{"formula": "Os3Te2Se4", "sg": "Pbca", "xc": "r²SCAN+rVV10", "incompressibility [GPa]": 161}
{"formula": "DyHfN2I", "sg": "P3m1", "xc": "r²SCAN", "remark": "4f levels left out", "calculated EP at the smallest direct gap [eV]": 0.13}
{"formula": "Gd3Ga5O12 garnet", "xc": "r²SCAN", "ΔEf [eV/atom]": -2.8}
{"formula": "Ti2NbC2", "sg": "C2/c", "xc": "r²SCAN", "ΔEf [eV/atom]": -0.8}
{"formula": "LiZr3Co3SnBi2", "sg": "P3m1", "xc": "HSE", "calculated band gap [eV]": 1.2}
{"formula": "ZnTa2O6", "sg": "Pbcn", "xc": "r²SCAN", "total magnetic moment per atom [Bohr magnetons per atom]": 0.0}
{"formula": "Ta3MnFe4Sb4", "sg": "P-43m", "xc": "r²SCAN", "ρ [g/cm³]": 10.48, "energy relative to competing phases [meV per atom]": 76, "energy of cohesion [eV/atom]": 4.77}
{"formula": "HgCdAsBr", "sg": "Pmc21", "xc": "r²SCAN+rVV10", "vertical energy gap from the conduction band edge to the next band up [eV]": 0.61, "minimum VB1–VB2 splitting over states near the VBM [eV]": 0.36, "effective hole mass mh* along the direction of smallest mass [m_e]": 0.19, "effective hole mass mh* along the direction of largest mass [m_e]": 4.33, "abs(Ev↑ − Ev↓) [eV]": 0.00, "vertical energy spacing from the valence band edge to the next band below [eV]": 0.61}
{"formula": "LuAlMoO6", "sg": "Pna2_1", "xc": "r²SCAN+U", "total magnetic moment per atom [Bohr magnetons per atom]": 0.0}
{"formula": "Ca4DyO5", "sg": "I4/m", "xc": "r²SCAN, from the optical spectrum", "plasma frequency ωp of the free electrons [eV]": 3.71}
{"formula": "W2O3(PO4)2", "sg": "R-3m", "xc": "r²SCAN+U, of the electrons alone, at long wavelengths", "linear birefringence": 0.214, "refractive index": 2.220}
{"formula": "CaPrCo4P4", "sg": "P4/mmm", "xc": "r²SCAN", "mean atomic volume [Å^3/atom]": 15}
{"formula": "HfV3O8", "sg": "Pc", "xc": "r²SCAN+U", "mean atomic volume [Å^3/atom]": 10}
{"formula": "12H AlON polytypoid (Al6O3N4)", "sg": "P6_3/mmc", "xc": "r²SCAN", "total magnetic moment per atom [Bohr magnetons per atom]": 0.0}
{"formula": "ScTi2N3", "sg": "C2/m", "xc": "r²SCAN", "ρ [g/cm³]": 5.05, "energy relative to competing phases [meV per atom]": 8, "energy of cohesion [eV/atom]": 6.64, "D(EF) [per eV per atom]": 0.36}
{"formula": "Sb2Se2S", "sg": "Pnma", "xc": "HSE06+D3", "total magnetic moment per atom [Bohr magnetons per atom]": 0.0}